Within SevenNet-0+D3(BJ) (machine-learned potential), InAl4As2Sb3 [#8] is found to have a lowest Γ-point phonon frequency excluding acoustic modes (imaginary reported as negative) of 43.17 cm-1.
Within MACE-MPA-0 (machine-learned potential), CuIn4 [#125] is found to have a lowest Γ-point phonon frequency excluding acoustic modes (imaginary reported as negative) of 39.51 cm-1.
Within PET-OMAD-S (machine-learned potential), CaY2Se4 [#74] is found to have a lowest Γ-point phonon frequency excluding acoustic modes (imaginary reported as negative) of 57.27 cm-1.
Hf5Ga [#65] was studied in PET-MAD-S 1.6 (machine-learned potential), where its lowest Γ-point phonon frequency excluding acoustic modes (imaginary reported as negative) equals 92.30 cm-1.
Within MACE-MPA-0 (machine-learned potential), Pd3CuGa2 [#72] is found to have a lowest Γ-point phonon frequency excluding acoustic modes (imaginary reported as negative) of 44.81 cm-1.
Within MACE-MPA-0 (machine-learned potential), LuCoH3 [#63] is found to have a lowest Γ-point phonon frequency excluding acoustic modes (imaginary reported as negative) of 84.51 cm-1.
RaPbTeO6 [#149] was studied in DFT-PBEsol, where its lowest Γ-point phonon frequency excluding acoustic modes (imaginary reported as negative) equals 73.59 cm-1.
Within PET-MAD-S 1.6+D3(BJ) (machine-learned potential), CaPS3 [#148] is found to have a lowest Γ-point phonon frequency excluding acoustic modes (imaginary reported as negative) of 49.93 cm-1.
Mg2Pb2SnS5 [R3m] was studied in DFT-PBEsol, where its lowest Γ-point phonon frequency excluding acoustic modes (imaginary reported as negative) equals 37.85 cm-1.
Within PET-OMat-S (machine-learned potential), CoCu3Sn6 [#14] is found to have a lowest Γ-point phonon frequency excluding acoustic modes (imaginary reported as negative) of 16.56 cm-1.
Zr3Nb2N5 [#12] was studied in DFT-PBEsol, where its lowest Γ-point phonon frequency excluding acoustic modes (imaginary reported as negative) equals 132.5 cm-1.
Within DFT-PBEsol, NbAu2Ag [P4/mmm] is found to have a lowest Γ-point phonon frequency excluding acoustic modes (imaginary reported as negative) of 77.55 cm-1.
Ca3Mg2Al7 [#12] was studied in DFT-PBEsol, where its lowest Γ-point phonon frequency excluding acoustic modes (imaginary reported as negative) equals 78.05 cm-1.
Ta5Mo [Cmmm] was studied in SevenNet-0 (machine-learned potential), where its lowest Γ-point phonon frequency excluding acoustic modes (imaginary reported as negative) equals 52.16 cm-1.
GaAl2P2Sb [#119] was studied in DFT-PBEsol, where its lowest Γ-point phonon frequency excluding acoustic modes (imaginary reported as negative) equals 71.34 cm-1.
Within SevenNet-0 (machine-learned potential), SrNiSi [#198] is found to have a lowest Γ-point phonon frequency excluding acoustic modes (imaginary reported as negative) of 67.53 cm-1.